1. Bi3SbTe6 (No. 6), 2D form, number of layers: 1: HSE06@PBE calculated electronic band gap 1.36 eV